DFT results

At the r²SCAN level, substitutional tantalum on an nickel site in a-Ni₅₀Zr₅₀ (arithmetic mean over sites) (remark: a learned potential made the glass) shows a Bader charge of Ta of -0.78 e, a Bader volume of Ta of 23.3 Å^3, a magnetic moment of Ta of 0 μB and a d_NN of Ta of 2.55 Å.